DFT results

crystal & space group & case & functional & volume [Å³/atom] \\
\hline
Nd₂Fe₁₂Ga₅ & R3̄m & - & PBE & 14 \\
LiCdH₂ & P4/mmm & pressure: 10 GPa & vdW-DF-cx & 10 \\
Hf3Nb4C3N4 & Cm & - & SevenNet-l3i5 (machine-learned potential) & 12 \\
Sn4SeSTe2 & P4/mmm & - & r2SCAN+rVV10 & 29 \\